We ran rev-vdW-DF2 on Pb4SSeTe2 (space group #6) and found that its ΔHf is -0.47 eV/atom.
When In2Ga3As3P2 (space group R3m) is calculated with MS2 (remark: doubtful: it includes the strain energy of another functional's geometry), the ΔHf is -0.29 eV/atom.
We ran PET-MAD-S 1.6 (machine-learned potential) on Al4LuSrGe4 (space group #10) and found that its ΔHf is -0.45 eV/atom.
When sodium germanide (NaGe) (space group #227) is calculated with DFT (LDA), the ΔHf is 0.04 eV/atom.
We ran PET-OMat-S (machine-learned potential) on ZnCdSeTe (space group #160) and found that its ΔHf is -0.56 eV/atom.
When VNbN2 (space group #187) is calculated with MACE-MPA-0 (machine-learned potential), the ΔHf is -0.93 eV/atom.
When CoFeMn2 (space group #123) is calculated with PBE+rVV10L, the ΔHf is 0.04 eV/atom.
We ran DFT-PBE on Mo3CrO12 (space group #6) (remark: doubtful: it includes the strain energy of another functional's geometry) and found that its ΔHf is -1.76 eV/atom.
When AlTlIn2Sb4 (space group #115) is calculated with revTPSS (remark: doubtful: it includes the strain energy of another functional's geometry), the ΔHf is 0.03 eV/atom.
When PbGe2C (space group P3m1) is calculated with MACE-MPA-0 (machine-learned potential) (remark: doubtful: it includes the strain energy of another functional's geometry), the ΔHf is 0.54 eV/atom.
We ran MACE-MPA-0 (machine-learned potential) on Zn7S6Se (space group #44) and found that its ΔHf is -0.80 eV/atom.
We ran PET-OMat-S (machine-learned potential) on Cu6AlBi (space group Pmm2) and found that its ΔHf is 0.03 eV/atom.
When InCuAu (space group #194) is calculated with DFT-PBE (remark: doubtful: it includes the strain energy of another functional's geometry), the ΔHf is 0.00 eV/atom.
When GeSnO4 (space group P-6m2) is calculated with DFT-PBEsol, the ΔHf is -1.37 eV/atom.
We ran r2SCAN+D3(BJ) on ZnHgS2 (space group #156) (remark: doubtful: it includes the strain energy of another functional's geometry) and found that its ΔHf is -0.62 eV/atom.
When Ba3SeTe2 (space group P-6m2) (P-6m2 order with 19% unlike pairs) is calculated with DFT-PBE (remark: doubtful: it includes the strain energy of another functional's geometry), the ΔHf is -1.81 eV/atom.